DFT results

We ran transition-state theory on HSE06-D3(BJ)//r2SCAN+rVV10 with a ωB97M-V cluster correction on the reaction SiH3Cl(g) → SiH3* + Cl* (dissociative adsorption) at the two atoms of the upper terrace's last dimer (bare Si and bare Si) on otherwise H-covered Si(001)-2×1 with rebonded SB steps (4.73 nm² cell) (remark: r2SCAN+rVV10 missed its lab check on barriers) and found that its log10 of the rate of crossing the barrier in s⁻¹ (from the gas at 1 Torr, per free site, 400 °C) is 2.9, its log10 of the rate of crossing the barrier in s⁻¹ (from the gas at 1 Torr, per free site, 600 °C) is 2.7, its log10 of the rate of crossing the barrier in s⁻¹ (from the gas at 1 Torr, per free site, 800 °C) is 2.6, its log10 of the rate of crossing the barrier in s⁻¹ (from the gas at 1 Torr, per free site, 1000 °C) is 2.6, its log10 of the rate constant of crossing the barrier in s⁻¹ (from the adsorbed state, 400 °C) is 10.2 and its log10 of the rate constant of crossing the barrier in s⁻¹ (from the adsorbed state, 600 °C) is 10.5.